At the r²SCAN level, Sr3CaAu4 (Im-3m) shows an energy of formation of -0.76 eV per atom.